Simulation summary

crystal  space group  system  method  remark  ⁶⁹Ga isotropic hyperfine coupling [MHz]  axial hyperfine coupling constant b of ⁶⁹Ga (with A∥ = a + 2b) [MHz]
wurtzite GaN  P63mc  Rh on Ga's site, charge +1, spin 1/2, about C1 symmetry, nucleus: Ga with 4 N at 1.93 to 1.97 Å, 3.19 Å from the atom with the most spin  DD-PBE0 on HSE06 geometries  the isotropic part lacks core polarization  -22.0  -0.92